Computed values

When a (010) slab of PtNi2 (C2/m) (7.3 Å thin film) is calculated with EV93, the magnetic moment is 0.64 μB/atom. We ran PBEsol on Fr2ZnCdSb2 (Amm2) and found that its unit-cell parameter a is 12.05 Å, its b-axis length is 4.716 Å, its c-axis length is 8.122 Å, its density is 6.242 g/cc, its mean nearest-neighbor separation is 3.147 Å and its avg. distance from Sb to its 3 NNs is 2.715 Å. When Cu2Al (I41/amd) is calculated with r²SCAN+D3(BJ)-ATM, the density of states N(E) averaged over approximately E_F ± 0.4 eV is 0.231 states/eV per atom. When Se on the S site (SeS) (site 3 of 4) in WSnS4 (P-3m1) (on 1 of 24 sublattice sites) is calculated with PBEsol (remark: doubtful: it includes the strain energy of another functional's geometry), the substitution energy E_sub is 0.36 eV. When a (100) slab of eta-UO3 (13.0 Å thin film) is calculated with r²SCAN+SOC, the electron affinity (EA) is 5.25 eV. When a neutral Zr-on-Mg antisite (ZrMg) (site 1 of 5) in CaMg14Zr (P4/mmm) (32-atom cell, chemical potentials of the pure elements) is calculated with r²SCAN+SOC (remark: doubtful: it includes the strain energy of another functional's geometry), the E_form is 0.09 eV. We ran PBEsol on a (010) slab of AuAlS2 (P2/c) (3.5 Å thin film) and found that its surface energy σ is 0.17 J/m2. When ScTiCu4Al2 (P4/mmm) is calculated with LDA, the density of states N(E) averaged over approximately E_F ± 0.4 eV is 0.331 states/eV per atom. When a (100) slab of Sc2RuZn4 (P4/nmm) (6.7 Å thin film) is calculated with r²SCAN+SOC, the density of states N(E) averaged over approximately E_F ± 0.2 eV is 0.439 states/eV per atom. When Ti2CoPd (P4/mmm) is calculated with r2SCAN, the density of states N(E) averaged over approximately E_F ± 0.4 eV is 0.960 states/eV per atom, the spin polarization near E_F is 13.09 % and the maximum site-projected spin moment is 1.377 μ_B. We ran rev-vdW-DF2 on a neutral vacancy on the La sublattice (VLa) in La2Ir3CuP4 (P-4m2) (30-atom cell, chemical potentials of the pure elements) (remark: doubtful: it includes the strain energy of another functional's geometry) and found that its E_form is 4.96 eV. When Ta substituting for W (next to 6 Se) in W3MoS2Se6 (Cm) (1 in 6) is calculated with r²SCAN+rVV10, the calculated widest band gap in the vicinity of the Fermi level is 0.787 eV and the calculated E_gap (HOMO-LUMO) is 0.000 eV.